Simulation summary

r2SCAN predicts that SrGa2Sn3 [C2/m] has a formation energy of -0.28 eV per atom.
r²SCAN+U predicts that vanadium(II) phosphate (V3(PO4)2) [Cmce] has a gain of a spin spiral over the lowest collinear order of 4.9 meV per magnetic atom, a twist of the spin spiral of 273 ° per nm and a period of the spin spiral of 13 Å.